Simulation summary

Calculations on Cd1 Hg2 Mg2 S8 Zn3 (space group Pm, #6) with PBE0 yield a calculated VBM–CBM gap of 2.6 eV. With DFT-PBEsol, we obtain for a (11-20) slab of Co6 Ni1 Pd1 (space group P3m1, #156) (film thickness 5.0 Å) a calculated VBM–CBM gap of 0.0 eV. Calculations on an isolated sheet of Hf1 O6 Si1 Sn2 (space group R3, #146) (3-layer) with optB88-vdW yield a calculated VBM–CBM gap of 2.2 eV. Calculations on the (010) surface of LaPdCuSn2 (space group P21/m) (13.4 Å film) with DFT-HSE06 yield a calculated VBM–CBM gap of 0.0 eV. With DFT-PBEsol, we obtain for a (010) slab of In3 Ir1 Rh2 (space group Cmmm, #65) (film thickness 13.1 Å) a calculated VBM–CBM gap of 0.0 eV. With DFT-HSE06, we obtain for SrYO4 (space group C2/m) (remark: doubtful: it relaxed to a cell whose proportions differ from the given one's by over 8%) a calculated VBM–CBM gap of 0.0 eV. With DFT-PBEsol, we obtain for a (101) slab of Fe1 Ta4 Zn1 (space group P4/mcc, #124) (film thickness 5.8 Å) a calculated VBM–CBM gap of 0.0 eV. With DFT-HSE06, we obtain for a (100) slab of As3 Pd4 Sr2 (space group I-4m2, #119) (film thickness 8.5 Å) a calculated VBM–CBM gap of 0.0 eV. With DFT-HSE06, we obtain for the (001) surface of K5AuI4 (space group I4/mmm) (17.3 Å film) a calculated VBM–CBM gap of 3.5 eV. Calculations on Cs2 S1 Sr2 Te2 (space group C2/m, #12) with DFT-HSE06 yield a calculated VBM–CBM gap of 3.2 eV. With DFT-PBEsol, we obtain for ZrGa2Al3 (space group C2/c) a calculated VBM–CBM gap of 0.0 eV. Calculations on a (10-10) slab of Ni1 Pd5 (space group R32, #155) (film thickness 4.0 Å) with DFT-HSE06 yield a calculated VBM–CBM gap of 0.0 eV. Calculations on the (100) surface of FePt8 (space group I4/mmm) (8.3 Å film) with PBEsol+DMFT yield a calculated VBM–CBM gap of 0.0 eV. Calculations on Ba1 Ni3 (space group R-3m, #166) with BEEF-vdW yield a calculated VBM–CBM gap of 0.0 eV. Calculations on a thin (100)-oriented layer of Al8 Cu1 (≈8-Å-thick layer, film plane {110} in the underlying cubic frame) with DFT-HSE06 yield a calculated VBM–CBM gap of 0.0 eV. Calculations on Pb4CdSeSTe3 (space group Cm) with B1WC yield a calculated VBM–CBM gap of 1.0 eV.